DFT results

compound	space group	system	method	remark	result
Ti-O bond breaking by H2O in the water-solvated Ti(OH)3-OTi(OH)3 cluster model of TiO2	-	1 further explicit water, in pure water, hydrolysis	ωB97M-V/SMD//B3LYP-D4	this method missed its lab check; the metal has fewer neighbors than in many solids, so may react far more easily than its film; the metal may hold too few waters; ωB97M-V's barriers on metals are below measured ones; forms with a further bridge, which can be much lower, were left out	gas-phase electronic part of the Gibbs energy barrier at 25 °C -17.5 kJ/mol; continuum solvation part of the Gibbs energy barrier at 25 °C 4.6 kJ/mol; zero-point part of the Gibbs energy barrier at 25 °C 11.2 kJ/mol; thermal enthalpy part of the Gibbs energy barrier at 25 °C -5.8 kJ/mol; entropic (-TΔS) part of the Gibbs energy barrier at 25 °C 51.2 kJ/mol
reaction Hf(CH3O)(MeCp)2(NH3)* → Hf(CH3OH)(MeCp)2(NH2)* on Hf/N-terminated HfN(100)	-	-	RPBE//rev-vdW-DF2	the path's real top is probably higher; only an estimate, as no saddle converged	activation barrier from the adsorbed reactant 0.89 eV
bare monoclinic ZrO2(-111)	-	reaction GaMe3 → GaMe2* + Me* (dissociative adsorption), slab area 1.33 nm² per cell	HSE06-D3(BJ)//r²SCAN+rVV10	the saddle may be that of another motion	calculated gap of the thin slab with its surface states (at the transition state) 3.99 eV
γ-InSe in space group R3m with As on 3.12% of its Se sites, N(As) = 5.3×10²⁰ cm⁻³	-	bulk layered crystal, periodic array of neutral dopants, site beside 3 In (in its layer's lower half, along z), at the undoped r2SCAN+rVV10 lattice, site symmetry 3m	r²SCAN on r²SCAN+rVV10 geometries	the same calculation in HSE06 missed its lab check; another form is close in energy, and other methods may prefer it	change from spin-orbit coupling in the optical effective mass (undoped host with as many holes in rigid bands) 1 %
hydroxylated α-cristobalite SiO2(101) (single silanols, 4.9 OH/nm²)	-	surface O atom (bonded to Si, and to Sb of the adsorbate; 0.4 Å below the adsorbate-free surface's top heavy atom) beside the adsorbed product of the step O-SbI2* + H2O → O-SbI(OH)* + HI (earlier: SbI3 binds at O-H and loses I as HI), 0.61 nm⁻² coverage	HSE06 ΔSCF on r²SCAN+rVV10 geometries	its lab check passed, but had no case like this; the product may have lower forms; less sure, as electrons probably drifted into a level that the hole pulls down	core-level O 1s binding energy (from the vacuum level of the adsorbate-free surface, calibrated to one measured line) 537.31 eV; core-level O 1s binding-energy shift (relative to the substrate's own line) -0.64 eV
bare monoclinic HfO2(-111)	-	band of the Mo-O stretch of O bonded to Hf and Mo (one mode per cell) at the reacting site after the step MoCl5 → MoCl4* + Cl*, 1.3 nm² cell	DFT-PBEsol	not checked against measurements; the product may have lower forms	infrared intensity (per cell, field normal to the surface) 47 km/mol
amorphous In-Ga oxide (In:Ga = 1:1)	-	In atom (bonded to 6 O; 3.61 Å from the defect) at interstitial H (charge -1; as H on metal; nearest metals Ga at 1.8 Å, In at 1.9 Å, In at 3.0 Å, In at 3.6 Å and In at 3.7 Å)	HSE06 on r²SCAN geometries	such values missed their lab check, which had only other elements; a learned potential made the glass; usually not the lowest form at this charge; includes a lasting rearrangement of the glass	quadrupole coupling C_Q of ¹¹⁵In 254 MHz
RhAl	Pm-3m	vacancy-assisted Si migration, Al-site substitutional–vacancy pair, vacancy also on the Al site	PBEsol on r²SCAN geometries	the same calculation in r2SCAN missed its lab check	activation energy of diffusion at a fixed vacancy concentration 1.94 eV
the gas-phase abstraction SiH2I2 + O → SiHI2 + OH	-	-	ωB97X-D3(BJ)	-	Si-H distance (reacting bond in the first reactant) 1.48 Å; Si-H Mayer bond order (reacting bond in the first reactant) 0.94; Hirshfeld charge on the Si in the first reactant 0.24 e
amorphous In-Ga-Zn-O (In:Ga:Zn = 1:2:1)	-	O atom (bonded to 1 In, 2 Ga and 1 Zn at 1.88 to 2.21 Å), defect-free quenched configuration #6	LAK on r²SCAN geometries	such values missed their lab check; a learned potential made the glass; the sign means little, as η is near 1	quadrupole coupling C_Q of ¹⁷O -2.29 MHz
adatom on Fe(110)	-	reaction FeCl2(py)* → FeCl2(py)(g) (py = pyridine) at the added Fe atom (originally bonded to 4 Fe), 1.44 nm^2 surface supercell	r²SCAN+rVV10	not checked against measurements; a state may be metastable	desorption energy of the etch product 5.39 eV
regular Ge-Ge bond near the GeO2/Ge(001) interface	-	1.1 Å into the Ge from interface 1, total charge 0, reaction: Ge-Ge + HCl → Ge-Cl + H-Ge	r²SCAN + transition-state theory with a kT/h prefactor	one path at one site in one model; may include a change elsewhere in the stack; an end point may not be fully relaxed; the path dips below its end; not checked against measurements	log10 of the zero-point-corrected reverse rate per second (at 125 °C) 7.1; log10 of the zero-point-corrected reverse rate per second (at 400 °C) 9.7
Mg at the Σ5 (310)[001] symmetric tilt grain boundary in bcc W	-	with 1.26 solute atoms per square nanometre	DFT (r2SCAN)	this method missed its lab check	segregation energy from its most stable site in bulk W (negative if bound) (most stable site) -0.29 eV
MgO	Fm-3m	Sc on Mg's site next to Sc on Mg's site, charge 0, spin 1, about D2h symmetry, nucleus: O with 4 Mg at 2.00 to 2.15 Å and 2 Sc at 2.17 Å, 2.17 Å from the atom with the most spin, mean of 2 alike	hybrid DFT (HSE06)	-	net p spin on the atom (in its PAW sphere) 0.011 electrons
[La(HSO4)(H2O)7]²⁺ complex in water	-	square antiprismatic, singlet, ligand bound by 1 sulfuryl O, protonated at sulfuryl O; ligand, in any protonation state: sulfate	B3LYP-D4/C-PCM with no outer waters	-	bond length from La to the ligand's sulfuryl O 2.576 Å; shortest bond length from La to water 2.601 Å; longest bond length from La to water 2.738 Å
H2 adsorbed on Ru/Si-terminated CsCl-type RuSi(110) precovered with 8.2 Cl per nm²	-	cell cross-section 0.97 nm^2	rev-vdW-DF2	the layer rearranges into a higher form than its reference, and a lower one may exist; the layer has a lower arrangement that the search missed; the search may have missed a lower arrangement of the layer	shortest bond from adsorbate H to surface Ru 1.78 Å; H-H bond length within the adsorbate 0.86 Å
rhombohedral LaAlO3	-	substitutional Cu impurity at the Al site, μ_tot(q = +2) = 0 μB, μ_tot(q = +1) = 1 μB	DFT (r2SCAN)	the spin is unsure; one charge would lose its carrier to a band; such energies were too low in their lab check	vertical emission energy if radiative (electron capture at charge +2) 3.77 eV; vertical photoionization energy (hole release from charge +2) 0.62 eV
4H-SiC	P63mc	C on Si's site next to vanadium (V, which isn't a vacancy) on Si's site, 4H polytype, charge 0, spin 1/2, on the quasi-cubic site of Si and the quasi-cubic site of Si, about C1 symmetry, nucleus: C with 3 Si at 1.87 to 1.88 Å and 1 V at 1.99 Å, 1.99 Å from the atom with the most spin	PBEsol on HSE06 geometries	-	isotropic ¹³C hyperfine coupling a -14.5 MHz; axial ¹³C hyperfine coupling b (A∥ = a + 2b) 0.82 MHz; net spin on the atom (in its Voronoi cell) -0.004 electrons
fluorinated α-Al2O3(0001), θ(F) = 10.2 nm⁻²	-	ligand transfer F* + SiBr4 → Br* + SiFBr3, which hands Br to a top Al atom (originally bonded to 2 O and 2 F), 1.37 nm^2 surface supercell	transition-state theory on rev-vdW-DF2//r²SCAN+rVV10	r2SCAN+rVV10 missed its lab check on barriers; the starting site has a lower form	log10 of the rate of crossing the barrier in s⁻¹ (from the gas at 1 Torr, per free site, 150 °C) -4.2; log10 of the rate of crossing the barrier in s⁻¹ (from the gas at 1 Torr, per free site, 250 °C) -3.3; log10 of the rate of crossing the barrier in s⁻¹ (from the gas at 1 Torr, per free site, 350 °C) -2.8; log10 of the rate constant of crossing the barrier in s⁻¹ (from the adsorbed state, 150 °C) 5.6; log10 of the rate constant of crossing the barrier in s⁻¹ (from the adsorbed state, 250 °C) 6.8; log10 of the rate constant of crossing the barrier in s⁻¹ (from the adsorbed state, 350 °C) 7.7
bare ZrN(100)	-	ordered monolayer of the thiol C12H26S (R-SH → RS* + ½ H2, R = dodecyl), 3.18 molecules per nm², 1 per cell	optB88-vdW on rev-vdW-DF2 geometries	not checked against measurements; noisy by about 0.05 eV	work function of the uncoated surface 2.70 eV
CHOH on C6H6/Mo(110) at a precoverage of 1.7 C6H6/nm²	-	cell cross-section 1.75 nm^2	optB88-vdW//rev-vdW-DF2	the same calculation in rev-vdW-DF2 missed its lab check on clean surfaces	formation energy (against CH4(g), H2O(g) and H2(g)) 1.11 eV
vacant Al site near the interface of SiO2 on both polar faces of Al0.25Ga0.75N	-	3.1 Å into the Al0.25Ga0.75N from interface 1, the metal face, (0001), of Al0.25Ga0.75N against SiO2, site bonded to 4 N	DFT (r2SCAN)	one site in one model; the same calculation in HSE06 missed its lab check	transition level above valence band of Al0.25Ga0.75N (0/-1) 0.79 eV
Ga-Zn-O in the amorphous phase (Ga:Zn at. ratio 5:1)	-	Ga atom (bonded to 4 O; 3.08 Å from the defect) at an O vacancy (charge 0; the missing O was bonded to 3 Ga; nearest metals Ga at 1.2 Å, Ga at 1.7 Å, Ga at 2.6 Å, Ga at 3.1 Å and Ga at 3.1 Å)	DFT (r2SCAN)	such values missed their lab check; a learned potential made the glass; includes a lasting rearrangement of the glass	quadrupole coupling C_Q of ⁷¹Ga -12.9 MHz; field-gradient asymmetry η 0.60
uncovered GaP(110) substrate	-	recoil ejection of P from the surface, 11.29 eV P recoil perpendicular to and away from the surface, site 2.13 Å below the outermost atom, 4 P–Ga surface bonds, cell area 1.25 nm², 0 K, one run	r²SCAN molecular dynamics	-	rise of the P (at 65.72 fs) 3.57 Å; rise of the P (at 77.92 fs) 4.01 Å; rise of the P (at 96.17 fs) 4.54 Å; rise of the P (at 115.81 fs) 5.03 Å; rise of the P (at 135.89 fs) 5.50 Å